DFT results

With r2SCAN+rVV10, we obtain for Bi<sub>2</sub>MgTe<sub>4</sub> in No. 166 (at a temperature of 300 K) a cubic forces at classical thermal displacements percent of harmonic of 21, a four phonon percent of heat carrying phonons scattering of 9 and a tunnelling percent of conductivity of 8.